Simulation summary

Crystal	Space group	Theory	B0 [GPa]
LaAu3Sn2	P6/mmm	DFT-r2SCAN	88